Simulation summary

crystal, space group, system, functional, remark, magnetic moment per atom [Bohr magnetons per atom]
EuAgSeF, -, "(101) surface slab, thickness ≈ 11 Å, Te substituted for the outermost Se", HSE06, -, 1.75
YRuCo2Ga4, R-3m, "(10-10) surface, 3.5 Å film", HSE12s, -, 0.49
K2NaCrF6, Fm-3m, -, HISS, -, 0.30
Mg5MnPt6, Immm, "(001)-oriented surface, 18.7 Å thick film", r2SCAN, -, 0.40
La2Cr4Si3GeC2, I4mm, -, HSE06, -, 0.59
BaMnFeAs2, I-4m2, "(100)-oriented surface, 5.9 Å thick film", r2SCAN, doubtful, 1.26
Rh2Ni3, -, "(001) surface slab, approx. thickness: 13 Å, orientation: {110} (parent cubic basis), substitution: Co for outermost Ni", PBEsol, -, 0.90
GdLaO2, R-3m, -, HSE06, -, 1.71
In2VO5, Cmcm, "(001)-oriented surface, 15.4 Å thick film", PBEsol, -, 0.12
ScRuCo2C, P4/mmm, -, r2SCAN, -, 0.31
Fe2Co2Ni, R3m, "(11-20)-oriented surface, 6.2 Å thick film", AM05, -, 1.94
Ni7Cu2, P-62m, "(10-10)-oriented surface, 17.6 Å thick film", BEEF-vdW, -, 0.43
Fe4CoPd2Cu, P4/mmm, -, r2SCAN, -, 1.74
Cr4AgZnTe5Se3, Cm, -, HISS, -, 0.81
CoNi4Cu5, C2/m, "(100)-oriented surface, 6.2 Å thick film", PBEsol, -, 0.38
Fe10CoPd, C2/m, -, r2SCAN, -, 2.49
Co4NiCu2, R-3m, "(11-20) surface, 3.7 Å film", r2SCAN, -, 1.21
Ir2MnTe6, -, "(010) surface slab, ~8 Å thick, indexed on the ordered crystal's axes, outermost Ir replaced by Rh", r2SCAN, -, 0.33
LaNiO3, R-3c, "(11-20) surface, 8.1 Å film", PBEsol, -, 0.02
DyAgSi, P-62m, "(10-10)-oriented surface, 6.0 Å thick film", PBEsol, -, 1.61
La3Fe2B2N3, I4/mmm, "(100)-oriented surface, 3.6 Å thick film", PBEsol, -, 0.38
Ca3RuFe2O9, P-3m1, -, r2SCAN, -, 0.70
TiCl3, C2/c, "sheet, 1 layer", HSE06+D3(BJ), -, 0.25
CoSi, Pnma, "(100) surface, 10.6 Å film", HSE06, -, 0.51
Li3TbBi2, P-3m1, -, HSE12, -, 1.00
Y2CrMnO6, P21/c, "(010)-oriented surface, 11.3 Å thick film", r²SCAN+rVV10, not the ground state, 0.70
TiCo3Al2, P4/mmm, -, LDA, -, 0.05
Ca2VO4, Pbam, -, PBEsol, -, 0.14
Fe2CoNi5, Cmmm, -, HSE06, -, 1.65
Mn3Sn, -, "(10-10) surface slab, with a thickness of about 9 Å", r2SCAN, -, 2.27
CuAgMnSiS4, I-4, -, HSE06, -, 0.62
CaMn4Ge6, I-42m, "(001)-oriented surface, 13.1 Å thick film", HSEsol, -, 1.03